- In$_{3}$Pd$_{2}$NiLu$_{3}$ (space group No. 189): r2SCAN cell volume per atom 20.1 Å^3/atom
- trisodium vanadate (space group No. 217): r2SCAN volumetric mass density 3.04 g/cm3, energy of cohesion 4.67 eV per atom [observed: Na3VO4 (cubic): density 2.722 g/cm³]
- Ba$_{3}$SiO$_{3}$ (space group No. 63): r2SCAN high-frequency dielectric constant ε$_{∞}$ (r2SCAN) 6.62
- Ta$_{3}$FeO$_{2}$ (space group No. 63), NM calculation: PBE formation energy from the elements -0.92 eV per atom